{"compound": "manganese niobium oxide (MnNbO₄)", "space_group": "C2/m", "method": "r²SCAN+U", "phonon cutoff frequency [1/cm]": 982, "highest longitudinal-optic mode frequency at the Brillouin zone centre [1/cm]": 976, "mean phonon frequency [1/cm]": 376, "Θ_D from the first moment of the phonon DOS [K]": 722, "largest frequency gap in the phonon band structure [1/cm]": 28, "zero-point energy (ZPE) [meV/atom]": 70.0}
{"compound": "hafnium gallium germanide (Hf₄GaGe)", "space_group": "I422", "method": "r2SCAN meta-GGA", "ρ_a(300 K) [uOhm cm]": 44, "resistivity ρ_c at room temperature [uOhm cm]": 20}
{"compound": "In₃GeO₆", "space_group": "Cmc2₁", "system": "conduction electrons", "method": "HSE06+SOC", "maximum power factor divided by relaxation time at room temperature [×10¹⁰ W/(m K² s)]": 0.018, "maximum power factor divided by relaxation time at 600 K [×10¹⁰ W/(m K² s)]": 0.11, "maximum power factor divided by relaxation time at 900 K [×10¹⁰ W/(m K² s)]": 0.24}
{"compound": "lanthanum cobalt hafnium oxide (La₂CoHfO₆)", "space_group": "P2₁/c", "method": "r²SCAN+U", "Hf a-axis RMS displacement at 298 K [angstrom]": 0.061, "r.m.s. amplitude of vibration of hafnium parallel to the b axis at 298 K [angstrom]": 0.062, "rms displacement of Hf along c at 298 K [angstrom]": 0.061, "O a-axis RMS displacement at 298 K [angstrom]": 0.084, "r.m.s. amplitude of vibration of oxygen parallel to the b axis at 298 K [angstrom]": 0.087, "rms displacement of O along c at 298 K [angstrom]": 0.086}
{"compound": "boron carbide", "space_group": "Cm", "method": "r2SCAN meta-GGA", "E_nonpolar − E_polar [meV/atom]": 550}
{"compound": "aluminum chromium oxide (Al₃CrO₆)", "space_group": "Pc", "method": "r²SCAN+U and HSE06", "C46 [GPa]": -2.3}
{"compound": "strontium iron hydride (Sr₂FeH₆)", "space_group": "Fm3̄m", "method": "r2SCAN meta-GGA", "E_f [eV per atom]": -0.58}
{"compound": "gold(I) fluoride", "space_group": "P2₁/m", "system": "conduction electrons", "method": "HSE06+SOC", "Seebeck coefficient at room temperature and a carrier concentration of 1e+18 cm⁻³ [μV K⁻¹]": -266, "Seebeck coefficient at room temperature and a carrier concentration of 1e+19 cm⁻³ [μV K⁻¹]": -395, "Seebeck coefficient at room temperature and a carrier concentration of 1e+20 cm⁻³ [μV K⁻¹]": -210, "Seebeck coefficient at room temperature and a carrier concentration of 1e+21 cm⁻³ [μV K⁻¹]": -70}